DFT results

DFT-r2SCAN run on tetragonal BaPd2SnSb in P4/nmm, no. 129, neutral tin vacancy (VSn), 30-atom cell finished: avg. 1NN radial relaxation around the defect (+ outward, − inward) = 0.095 Å, maximum change in position of a host atom = 0.113 Å
r2SCAN+rVV10 run on tetragonal Rb2NiBr5 in I4mm, no. 107 (remark: doubtful: it includes the strain energy of another functional's geometry) finished: formation enthalpy = -1.42 eV per atom